Computed values

* PbHfS3 (R3c): sX-LDA theoretical Eg 1.43 eV
* MgMoSe4 (P2/c): MN12-SX theoretical Eg 0.00 eV
* ilmenite-type lithium metaniobate (R-3), +0.75% uniaxial strain along [1-100]: mBEEF theoretical Eg 4.45 eV; vs experiment: unstrained LiNbO3 (R3c): optical gap 3.8 eV (single crystal, onset of fundamental absorption, approximate)
* Sn2ZnCdTe4 (P3m1), +2% biaxial strain in the (0001) plane: HSE06 theoretical Eg 0.59 eV
* VRh (Cmmm), -2.25% uniaxial strain along [010]: PBEsol theoretical Eg 0.00 eV
* Pd2Co3Pt2Ni (I-4m2), on the lattice of Fe2Co3Pt2Ni: HSE12 theoretical Eg 0.00 eV
* Sr2Ni2SnSi3 (Cm), +1.5% uniaxial strain along [100], other dimensions held: HISS theoretical Eg 0.00 eV
* NbAgSi2 (P4/nmm): HSE03+SOC theoretical Eg 0.00 eV
* K2Se5 (C2/m), at 1 GPa: LDA theoretical Eg 0.61 eV
* bromoform (CHBr3) (P63): PBE0 theoretical Eg 5.96 eV
* C18H12CuS12 (P-1): HSE06+D3(BJ) theoretical Eg 0.00 eV
* Mo2TiSe6 (P-31m), on the lattice of Zr2TiSe6: rev-vdW-DF2 theoretical Eg 0.00 eV